DFT results

rutile (titania), magnesium incorporated on the titanium sublattice, M_tot = 0 μ_B at q = 0, M_tot = 1 μ_B at q = -1, metastable state at q = -1 | HSE06 (remark: the same atoms are lower as another defect; one charge is never the lowest (negative U); depends on the cell's size; the host also self-traps holes; such barriers missed their lab check, and real ones can be far lower) | classical capture barrier from the configuration-coordinate curves (hole capture at charge -1) 1.17 eV
diamond-cubic germanium [Fd3̄m, cubic], silicon–vacancy pair, overall spin moment 2 μB when the defect charge is -2, 1 μB when it is -3 | HSE06 (remark: the spin is unsure; the pair isn't bound at some charges; depends on the cell's size; from an extrapolated curve; such barriers missed their lab check, and real ones can be far lower) | classical capture barrier from the configuration-coordinate curves (electron capture at charge -2) 0.11 eV